| Formula | Space group | Case | Theory | Film n at 248 nm | k (film, λ = 248 nm) |
|---|---|---|---|---|---|
| Pb6ZrO8 | P21/c | gap: G0W0, wavelength: 248, period: 100, width: 30, height: 150 | r2SCAN with the gap of G0W0@r2SCAN, with independent particles | 3.24 | 1.08 |